First-principles data

formula  space group  system  method  result
tetragonal BeGaAlTe4  I-4, #82  (001) biaxial strain, ε = +0.8%  r²SCAN  calculated E_g 1.41 eV
orthorhombic MoRh2Zn  Pmmm, #47  -  HSE06  electronic DOS in a window of about ±0.2 eV centered on the Fermi energy 0.460 states/eV per atom; average Fermi velocity 6.656 10⁵ m/s; VRH shear modulus G 107.6 GPa; Young's modulus (Voigt–Reuss–Hill average) 280.1 GPa; VRH Poisson's ratio 0.302; longitudinal sound speed in the polycrystalline material 5.896 km/s